Computed values

Calculations on Mg₄ZnTe₅ [I4̄m2] with PBEsol yield a formation energy of -0.7 eV/atom.